Simulation summary

At the DFT (PBEsol) level, the (010) facet of ordered In₀.₈Al₀.₂P₀.₆Sb₀.₄ (Cm) (8.5 Å film) shows a surface energy γ of 0.54 J/m2. At the rev-vdW-DF2 level, a neutral Ge vacancy (next to 4 Si) in ordered Sn₀.₅Ge₀.₂₅Si₀.₂₅ (P3m1) (32-atom cell) shows a near-Fermi-level density of states (DOS, window half-width ≈ 0.4 eV) of 0.241 states/eV per atom.